Crystal & Space group & System & Functional & Remark & Result \\
\hline
single interstitial Rh atom in a-GeSe2 & - & charge state q = 0, lowest-energy site per supercell, averaged over supercells & DD-PBE0 on r2SCAN geometries & not checked against measurements; a learned potential made the glass; the guest binds to a flaw of the glass in some cells; an electronic state is unsure & solution energy with a gas-phase Rh atom as reference -5.73 eV \\
Ru2Al3 & I4/mmm & Au_Ru, rich limits from the elemental reference phases or the onset of spontaneous vacancy formation, neglecting secondary compound phases & PBEsol on r2SCAN geometries & not checked against measurements & defect formation energy of dissolved Au, Ru-rich chemical potentials, bulk Au reference 0.48 eV; defect formation energy of dissolved Au, Al-rich chemical potentials, bulk Au reference -1.20 eV \\